At the RPBE-D3//r2SCAN+rVV10 level, InMe3 adsorbed on fluorinated bixbyite Y2O3(111), with 9.3 F per nm² (coverage 0.52 per nm², intact) (remark: not checked against measurements; one of several forms of this termination) shows an adsorption energy (negative if bound) of -0.94 eV.
At the optB88-vdW//rev-vdW-DF2 level, H2O adsorbed on Si-terminated IrSi(011) (axes b < a < c) precovered with 5.1 OH per nm² (1.57 nm² cell) (remark: the same calculation in rev-vdW-DF2 missed its lab check on clean surfaces) shows an adsorption energy (negative if bound) of -0.74 eV.
At the ωB97M-V//r2SCAN+rVV10 level, EtNH2 adsorbed on bare monoclinic ZrO2(-111) (coverage 0.75 per nm², intact) shows an adsorption energy (negative if bound) of -1.61 eV.
At the RPBE//rev-vdW-DF2 level, Al(CH3CH(CH2)CH3)2(dmap) adsorbed on Al/Cu-terminated η2-CuAl(001) (axes b < c < a) (dmap: 1-dimethylamino-2-propoxide) (remark: the same calculation in rev-vdW-DF2 missed its lab check) shows an adsorption energy (negative if bound) of -0.11 eV and a formation energy (against Al(s), CH4(g), H2O(g), NH3(g) and H2(g)) of 10.83 eV.
According to rev-vdW-DF2, adsorbed H₂O on Mo(110) with preadsorbed N(CH₃)₂ at 4.5 per nm² (1.12 nm² cell) (remark: this method missed its lab check on clean surfaces) has an adsorption energy (negative if bound) of -0.25 eV.
According to r2SCAN+rVV10//rev-vdW-DF2, Ru(Me-amd)2(CO)2 adsorbed on Ru(10-15) precovered with 5.9 Al per nm² (1.69 nm² cell, Me-amd: N,N'-dimethylacetamidinate) (remark: the same calculation in rev-vdW-DF2 missed its lab check on clean surfaces) has an adsorption energy (negative if bound) of -4.72 eV.
According to rev-vdW-DF2, HCOOH adsorbed on Rh(111) precovered with 1.9 acac per nm² (1.57 nm² cell, acac: acetylacetonate) (remark: this method missed its lab check on clean surfaces) has an adsorption energy (negative if bound) of -0.80 eV.
According to rev-vdW-DF2, C6H6 adsorbed on Si-terminated Mo3Si(110) precovered with 17.7 Si per nm² (1.35 nm² cell) (remark: this method missed its lab check on clean surfaces; the search may have missed a lower arrangement of the layer) has an adsorption energy (negative if bound) of -0.64 eV and a change in adsorption energy from the clean surface (positive if weaker) of -0.11 eV.
According to optB88-vdW//rev-vdW-DF2, atomic Cl adsorbed on Al/Co-terminated CoAl(110) precovered with 7.7 Cl per nm² (0.91 nm² cell) (remark: the same calculation in rev-vdW-DF2 missed its lab check on clean surfaces) has an adsorption energy (negative if bound) of -3.19 eV and a change in adsorption energy from the clean surface (positive if weaker) of 0.56 eV.
According to rev-vdW-DF2//r2SCAN+rVV10, RuCp2 adsorbed on fluorinated bixbyite In2O3(111), with 10.1 F per nm² (coverage 0.56 per nm², intact) (remark: not checked against measurements; the gap nearly closes, so it's sensitive to the cell and method; one of several forms of this termination) has an adsorption energy (negative if bound) of -0.75 eV.
According to rev-vdW-DF2, NiCl₂* on Al/Ni-terminated NiAl(110) precovered with 3.2 CH₃CH(CH₂)CH₃/nm² (0.94 nm² cell) (remark: this method missed its lab check on clean surfaces; it may split as it lands) has an adsorption energy (negative if bound) of -3.11 eV and a change in adsorption energy from the clean surface (positive if weaker) of -0.02 eV.
At the rev-vdW-DF2 level, (EtCp)2Ru adsorbed on clean Ta(110) (coverage 0.81 per nm², intact) (remark: the same calculation in r2SCAN+rVV10 missed its lab check; partly dissociated, with a bond stretched by over 18%; at best metastable, as a reacted form is lower in r2SCAN+rVV10) shows an adsorption energy (negative if bound) of -3.51 eV.
According to optB88-vdW//rev-vdW-DF2, RhCl3 adsorbed on Si-terminated MnP-type RhSi(011) (axes b < a < c) precovered with 15.2 H per nm² (1.58 nm² cell) (remark: the same calculation in rev-vdW-DF2 missed its lab check on clean surfaces; an adsorbed state may be short-lived) has an adsorption energy (negative if bound) of -3.53 eV.
According to r2SCAN+rVV10, SiH3(NiPr2) adsorbed on a free monolayer of WS2 (coverage 0.72 per nm², intact) (remark: not checked against measurements) has an adsorption energy (negative if bound) of -0.53 eV.
At the HSE06-D3//r2SCAN+rVV10 level, adsorbed CH₄ on bare amorphous HfO₂ (coverage 0.84 per nm², intact) (remark: not checked against measurements; one small patch, and a learned potential made the glass) shows an adsorption energy (negative if bound) of -0.44 eV.
According to ωB97M-V//r2SCAN+rVV10, W(NtBu)2(NMe2)2 adsorbed on bare Cu2O(111) (coverage 0.81 per nm², intact) (remark: not checked against measurements) has an adsorption energy (negative if bound) of -3.75 eV.
According to RPBE-D3//r2SCAN+rVV10, HCOOH adsorbed on fluorinated anatase TiO2(101), with 5.2 terminal F and 5.2 bridging F per nm² (coverage 0.86 per nm², intact) (remark: not checked against measurements) has an adsorption energy (negative if bound) of -0.13 eV.
At the r2SCAN+rVV10//rev-vdW-DF2 level, CH₃C(CH₂)NCH₂ on the Ni/Si-terminated NiSi(010) surface (b < a < c setting) (remark: the same calculation in rev-vdW-DF2 missed its lab check) shows an adsorption energy (negative if bound) of -4.01 eV and a formation energy (against CH4(g), NH3(g) and H2(g)) of 2.19 eV.
At the HSE06-D3//r2SCAN+rVV10 level, InMe3 adsorbed on bare zinc-blende ZnS(110) (coverage 0.82 per nm², intact) (remark: the same calculation in r2SCAN+rVV10 missed its lab check) shows an adsorption energy (negative if bound) of -1.24 eV.
According to optB88-vdW//rev-vdW-DF2, atomic I adsorbed on Ni-terminated δ-Ni2Si(100) (axes b < a < c) precovered with 15.3 Si per nm² (1.05 nm² cell) (remark: the same calculation in rev-vdW-DF2 missed its lab check on clean surfaces) has an adsorption energy (negative if bound) of -2.57 eV and a change in adsorption energy from the clean surface (positive if weaker) of 0.49 eV.
At the RPBE//rev-vdW-DF2 level, AlH2(dmap) adsorbed on Al-terminated Ni2Al3(10-11) (dmap: 1-dimethylamino-2-propoxide) (remark: the same calculation in rev-vdW-DF2 missed its lab check) shows an adsorption energy (negative if bound) of -1.40 eV and a formation energy (against Al(s), CH4(g), H2O(g), NH3(g) and H2(g)) of 3.69 eV.
At the HSE06-D3//r2SCAN+rVV10 level, MoF6 adsorbed on bare InP(110) (coverage 0.68 per nm², intact) (remark: the same calculation in r2SCAN+rVV10 missed its lab check) shows an adsorption energy (negative if bound) of -1.07 eV.
At the r2SCAN+rVV10 level, Sn(NMe2)4 adsorbed on bare GaAs(110) (coverage 0.74 per nm², intact) (remark: this method missed its lab check; partly dissociated, with a bond stretched by over 18%) shows an adsorption energy (negative if bound) of -2.28 eV.
According to optB88-vdW//rev-vdW-DF2, CoH(PF₃)₄ on Co/Si-terminated CoSi(100) with 6.4 preadsorbed Cl atoms/nm² (1.56 nm² cell) (remark: the same calculation in rev-vdW-DF2 missed its lab check on clean surfaces) has an adsorption energy (negative if bound) of -0.74 eV and a change in adsorption energy from the clean surface (positive if weaker) of 0.21 eV.
According to r2SCAN+rVV10, TaCl₅ adsorbed on the clean Ti(0001) surface (coverage 0.84 per nm², intact) (remark: this method missed its lab check; the slab's magnetism is unchecked; the slab's magnetism is probably much exaggerated; at best metastable, as a reacted form is lower in r2SCAN+rVV10) has an adsorption energy (negative if bound) of -5.92 eV.
According to RPBE-D3//r2SCAN+rVV10, CoCp(CO)2 adsorbed on bare β-Si3N4(0001) (coverage 0.67 per nm², intact) (remark: not checked against measurements; the surface is metastable, as it has a lower form) has an adsorption energy (negative if bound) of -5.21 eV.
At the RPBE-D3//r2SCAN+rVV10 level, NH₂ on amorphous Ta₂O₅ with 4.7 OH/nm² (coverage 0.79 per nm², intact) (remark: not checked against measurements; one small patch, and a learned potential made the glass; the surface is metastable, as it has a lower form; at best metastable, as a reacted form is lower in r2SCAN+rVV10) shows an adsorption energy (negative if bound) of -0.90 eV.
According to r2SCAN+rVV10//rev-vdW-DF2, AlH3(N(CH3)3) adsorbed on Al-terminated Al3Ta(110) precovered with 7.2 Cl per nm² (1.4 nm² cell) (remark: the same calculation in rev-vdW-DF2 missed its lab check on clean surfaces; the surface itself rearranges; an adsorbed state may be short-lived; the layer has a lower arrangement that the search missed; may include a further rebuilding of the surface) has an adsorption energy (negative if bound) of -1.90 eV.
According to RPBE//rev-vdW-DF2, CH₃ adsorbed on Al-terminated RuAl(100) precovered with 5.6 Cl per nm² (1.07 nm² cell) (remark: the same calculation in rev-vdW-DF2 missed its lab check on clean surfaces; the search may have missed a lower arrangement of the layer) has an adsorption energy (negative if bound) of -1.59 eV and a change in adsorption energy from the clean surface (positive if weaker) of 0.45 eV.
According to rev-vdW-DF2, NiCp2 adsorbed on Ir(111), with a quarter layer of O in fcc hollows (2×2) (coverage 0.98 per nm², intact) (remark: not checked against measurements; partly dissociated, with a bond stretched by over 18%) has an adsorption energy (negative if bound) of -1.98 eV.
At the rev-vdW-DF2 level, Si₃H₈ on Si-terminated tetragonal MoSi₂(112) in the presence of preadsorbed bromine (6.5 × 10¹⁴ atoms/cm²) (1.24 nm² cell) (remark: this method missed its lab check on clean surfaces; the surface itself rearranges; the layer has a lower arrangement that the search missed) shows an adsorption energy (negative if bound) of -0.44 eV and a change in adsorption energy from the clean surface (positive if weaker) of 0.11 eV.
According to r2SCAN+rVV10//rev-vdW-DF2, Ti(CH3)2Cp2 adsorbed on N/Ti-terminated TiN(100) (remark: the same calculation in rev-vdW-DF2 missed its lab check) has an adsorption energy (negative if bound) of -1.08 eV and a formation energy (against Ti(s), CH4(g) and H2(g)) of 11.66 eV.